Ge4WZrO8 [P2/m] / PBEsol / formation energy from the elements: -1.75 eV atom⁻¹
Mn2CoGaN [P4/mmm], +2.25% shear, axes [100] and [001] / PBE / electronic density of states near the Fermi level (within about 0.2 eV): 0.848 states/eV per atom / spin polarization near the Fermi level: 8.11 % / largest atomic spin magnetic moment: 1.365 μB / strain energy per atom: 1.411 meV/atom / tangential stress: 1.857 GPa